| crystal | space group | case | theory | remark | result |
|---|---|---|---|---|---|
| HfSn3O8 | Pmmm | neutral O vacancy (site 1 of 4), 24-atom cell, from the pure elements | SevenNet-0 (machine-learned potential) | - | formation enthalpy 4.45 eV |
| monoclinic BiSb<sub>3</sub>Se<sub>3</sub>Te<sub>3</sub> | Cm | free-standing 2D crystal, 1 layer | LDA | - | CBM depth below vacuum 4.84 eV |
| tetragonal BaO<sub>6</sub>PbSn<sub>2</sub> | I-42m | substitutional scandium impurity at the tin site, 1 in 6 | GGA-PBE | doubtful: the moment doesn't fit the electron count, so bands are partly filled on this k-mesh | total spin moment per cell 0.812 Bohr magnetons; largest single-site spin moment (m<sub>max</sub>) 0.045 Bohr magnetons |
| rhombohedral C<sub>2</sub>TaTi | R-3m | - | GGA-PBEsol | - | density of states within about 0.4 eV of the Fermi energy 0.297 states/eV per atom |
| SnGe3Si8 | P3m1 | neutral Li interstitial, 36-atom cell, from the pure elements | GGA-PBEsol | doubtful: it includes the strain energy of another functional's geometry | formation enthalpy 0.08 eV |
| (110)-oriented Heusler AlNbRu<sub>2</sub> surface | - | 6.6 Å film | GGA-PBEsol | - | density of states within about 0.2 eV of the Fermi energy 0.811 states/eV per atom |
| tetragonal Ba<sub>2</sub>Hf<sub>3</sub>O<sub>12</sub>Sr<sub>2</sub>Zr | P4mm | - | LDA | doubtful: it includes the strain energy of another functional's geometry | excess enthalpy over a mechanical mixture of P4/mmm BaSrHf<sub>2</sub>O<sub>6</sub> and P4/mmm BaSrZr<sub>2</sub>O<sub>6</sub> 0.134 meV atom⁻¹ |
| (100)-oriented tetragonal Na<sub>6</sub>O<sub>5</sub>Pb surface | I4mm | 11.7 Å film | GGA-PBE | - | mean nearest-neighbour distance 2.223 angstrom; film thickness (nucleus to nucleus) 11.53 angstrom; shortest nearest-neighbor distance 2.114 angstrom |